First-principles data

InGaZnO4 in the amorphous phase, Ga atom (bonded to 4 O; 3.97 Å from the defect) at interstitial H (charge -1; as H on metal; nearest metals Zn at 1.6 Å, Zn at 1.7 Å, Ga at 2.5 Å, Ga at 2.8 Å and In at 3.5 Å) by HSE06 on r²SCAN geometries (remark: such values missed their lab check; a learned potential made the glass; usually not the lowest form at this charge; includes a lasting rearrangement of the glass) => ⁷¹Ga C_Q 14.8 MHz